Compound, Space group, System, Method, Remark, Result, experimental value
MgHg3SeSTe2, Cm, -, HSE06, -, enthalpy of formation -0.52 eV atom⁻¹, -
CsNaO2, C2/c, -, HLE17, doubtful, reciprocal of the direction-averaged inverse hole effective mass 4.267 m₀, -
Zr5SSe8Te, P3m1, -, r2SCAN+D3(BJ), -, mass density 5.367 g/cm3; mean nearest-neighbour distance 2.686 Å; a 3.790 Å; cell parameter along the c axis 31.03 Å; mean Zr-site bond distance (CN = 6) 2.698 Å, -
magnesium hexafluorostannate (MgSnF6), R-3, -, PBEsol, -, second-order elastic constant C33 76.72 GPa; second-order elastic constant C44 40.55 GPa; longitudinal sound velocity vl (polycrystalline) 3.744 km s⁻¹; polycrystalline transverse sound velocity 2.648 km s⁻¹; elastic Debye temperature θD 356.8 K, -
lithium niobate (LiNbO3), R-3c, same cell size and shape as LiUO3, SevenNet-l3i5 (machine-learned potential), -, second-order elastic constant C44 93.39 GPa; Poisson's ratio (Hill) 0.080; longitudinal sound velocity vl (polycrystalline) 6.487 km s⁻¹; polycrystalline transverse sound velocity 4.383 km s⁻¹; elastic Debye temperature θD 603.1 K, "unstrained LiNbO3 (R3c): Poisson's ratio = 0.25, longitudinal speed of sound = 7.4 km/s, transverse speed of sound = 3.57 km/s, Debye temperature = 583 K (4 to 10 K, calorimetric, niobium-rich crystal, heat capacity)"
BaAg2GeSSe3, P1, -, r²SCAN, -, mean atomic volume 26.3 Å³ per atom, -
MnCo3Pt2Ni2, P-4m2, at 16 GPa, r²SCAN, -, mean atomic volume 11.6 Å³ per atom, -
Ag2AuSb4, C2/m, "(001) plane strained biaxially by +1%, remaining dimensions unchanged", PBEsol, -, average DOS within approximately ±0.2 eV of the Fermi level 0.477 states/eV per atom; E_strained − E_unstrained 2.452 meV/atom; average in-plane stress (tensile positive) 1.634 GPa, -